Hg₃Zn₃Se₄Te₂ (#8), neutral interstitial Zn, 36-atom cell by DFT-PBEsol → computed gap between filled and empty levels 0.000 eV
In₆N₅As (#156) by TPSS → computed gap between filled and empty levels 0.000 eV
rock-salt tin monoselenide, substitutional Br on the Se site, 1 in 16 by r2SCAN+rVV10 → computed gap between filled and empty levels 0.000 eV
Sn₅Ge₅Si₂ (#156), substitutional Al on the Ge site (site 1 of 5), 1 in 15 by DFT-PBEsol → computed gap between filled and empty levels 0.000 eV
černýite (copper cadmium tin sulfide) by HSE12s → computed gap between filled and empty levels 1.308 eV
C54 RuAl₂, substitutional Tl on the Al site, 3.12% Tl by DFT-PBEsol → computed gap between filled and empty levels 0.041 eV
K₂SrSnBr₆ (#146), neutral Br vacancy (site 2 of 2), 30-atom cell by DD-PBE0 → computed gap between filled and empty levels 2.731 eV, net spin moment of the cell 1 μB, largest spin moment on one atom 0.372 μB
Bi₃Te₂Se (#164) by rVV10 → computed gap between filled and empty levels 0.000 eV
magnesium aluminate (MgAl₂O₄) (#63), substitutional Ni on the Al site, 1 in 20 by r2SCAN+rVV10 → computed gap between filled and empty levels 1.030 eV
Ge8S3Te5 (Pm), Sb substituting for Te (site 1 of 5), 1 in 10 by DFT-HSE06 → computed gap between filled and empty levels 0.000 eV
In5As3S3 (Pm), Cd substituting for In (next to 4 As), 1 in 15 by DFT-HSE06 → computed gap between filled and empty levels 0.000 eV
SiO2 (P6322), Cu substituting for Si, 1 in 12 by evGW@r2SCAN → computed gap between filled and empty levels 4.202 eV
chalcopyrite cadmium germanium arsenide, substitutional Pd on the Ge site, 1 in 8 by DFT-PBEsol → computed gap between filled and empty levels 0.000 eV
In₃AlAs₂Sb₂ (#5) by DFT-PBEsol → computed gap between filled and empty levels 0.000 eV
Ge₂Si₇C (#44), substitutional N on the C site, 1 in 5 by GFN1-xTB (tight binding) → computed gap between filled and empty levels 0.000 eV
pyrite-type lead dioxide, substitutional Sn on the Pb site, 1 in 16 by r2SCAN+rVV10 → computed gap between filled and empty levels 0.000 eV